Mg(fluoropyrazine)[Pt(CN)4] at +0.9% strain / r²SCAN-D4 / E_b(SO2): 67.3 kJ/mol / E_b(CO2): 38.8 kJ/mol / volumetric mass density: 1.73 g/cc / pore-limiting diameter (PLD): 4.1 angstrom